Calculated properties

crystal & space group & case & method & remark & result \\
\hline
one Pd atom filling a single Mo vacancy 3.1 Å beneath the Si-terminated (112) facet of tetragonal-phase MoSi$_2$ & - & - & r²SCAN+rVV10 on rescaled rev-vdW-DF2 geometries & the same calculation in rev-vdW-DF2 missed its lab check on pure metals & Pd-for-Mo substitution energy vs. solid palladium and molybdenum 1.43 eV; segregation energy ΔE$_{seg}$ referenced to a like site 5.0 Å beneath the surface (negative values favour this site) -0.56 eV \\
monoclinic (P21/c) HfO2 with uncompensated vacancies on 3.12% of the O sites & - & clamped to the polar phase's (111) plane at 0% biaxial strain, in its own lowest orientation, Hf32O62 cell & r²SCAN+rVV10 & the monoclinic phase is strongly distorted & effective CN of Hf 6.1; mean bond length around Hf 2.115 angstrom; effective CN of O 3.2; mean bond length around O 2.119 angstrom \\
bare α-Al2O3(0001) & - & B atom (bonded to 3 Cl, and to O of the surface) of intact adsorbed BCl3, coverage 0.73 per nm² & r²SCAN+rVV10 & at best metastable, as a reacted form is lower; a bond of the surface opens & shortest B–Cl bond length 1.92 angstrom; B-Cl bond length (max) 2.00 angstrom; adsorbate–surface B–O bond length 1.39 angstrom; z coordinate relative to the highest non-hydrogen atom of the slab without adsorbate 1.7 angstrom \\
B2 RuAl & Pm-3m & - & r2SCAN & not checked against measurements & Drude plasma frequency squared, (ħω_p,D)² 64.3 eV² \\
c-BN & - & chlorine atom occupying a nitrogen lattice site & r²SCAN with HSE06 band edges & an unsure finite-size correction; the host's gap may be too narrow & (+1/+2) level relative to the valence band maximum 4.54 eV; (+1/+2) level's depth below the conduction band minimum 1.25 eV \\
glassy Hf$_2$Si$_2$O$_5$N$_2$ & - & reaction Hf-O + HF → Hf-F + H-O of one molecule with one Hf-O bond, at one 1.89 Å bond picked as typical, with the attacked Hf bonded to 3 O and 2 N, and the leaving O to 1 Si and 1 Hf at an angle of 157° to the bond & transition-state theory on r²SCAN+rVV10 & not checked against measurements; a learned potential made the glass; the search is unsure in glasses with a metal; the attacked bond doesn't fully break; no tunnelling or back reaction & log₁₀ k (k in s⁻¹, from the reactant complex, 400 °C) 5.3; log₁₀ k$_{eff}$ (effective rate per bond in s⁻¹, equilibrium with 1 bar gas, 400 °C) 2.3; log₁₀ k (k in s⁻¹, from the reactant complex, 900 °C) 8.4; log₁₀ k$_{eff}$ (effective rate per bond in s⁻¹, equilibrium with 1 bar gas, 900 °C) 3.6 \\
gas-phase ion-pair formation e⁻ + InMe2(OtBu) → InMe(OtBu)⁺ + CH3⁻ + e⁻ & - & - & PBE0-D3(BJ)//ωB97X-D3(BJ) & not checked against measurements & thermochemical threshold at 0 K 8.87 eV \\
GaAs(110), with one OH on each top Ga and one H on each top As & - & Cl atom (in Cl3Hf; bonded to Hf; Cl-Hf 2.36 Å) of the adsorbed product of the step O-H* + HfCl4 → O-HfCl3* + HCl, coverage 0.74 per nm² & HSE06 ΔSCF on r²SCAN+rVV10 geometries & not checked against measurements; the surface is metastable, as it has a lower form; the product may have lower forms & Cl 2p3/2 CLS vs. Hf-bonded Cl in gas-phase HfCl$_4$ -3.01 eV \\
gaseous NbBr3 & - & name: niobium tribromide & PBE0-D3(BJ)//ωB97X-D3(BJ) & not checked against measurements & vertical ionization energy 7.94 eV; adiabatic ionization potential 7.75 eV; vertical electron affinity (VEA) 2.04 eV; adiabatic electron affinity 2.29 eV; anion vertical detachment energy 2.54 eV \\
TaBr$_2$ surface species on an Al$_3$Ta(110) slab with aluminum termination & - & - & optB88-vdW//rev-vdW-DF2 & the same calculation in rev-vdW-DF2 missed its lab check & energy of formation from Ta(s), HBr(g) and H$_2$(g) -2.59 eV \\
TaN(100) (cubic, clean, distorted) & - & O atom (bonded to C, and to Ta of the surface) of intact adsorbed acetic acid, 0.65 nm⁻² coverage & PBEsol ΔSCF on r²SCAN+rVV10 geometries & not checked against measurements; the thin slab distorts; the surface is metastable, as it has a lower form; the slab is probably too thin, so it may be 0.4 eV off; at best metastable, as a reacted form is lower & ΔBE(O 1s) vs. O bonded to C in AcOH(g) (adsorbate-free surface work function Φ added) -2.92 eV \\
an adlayer of MoCp on Mo(321) & - & 1.67 nm² cell & rev-vdW-DF2 & not checked against measurements; at best metastable in rev-vdW-DF2; a forced packing, past saturation & ΔE$_f$ per adsorbate at 5.4 nm^-2 vs. Mo(s), CH$_4$(g), H$_2$(g), mean 5.98 eV \\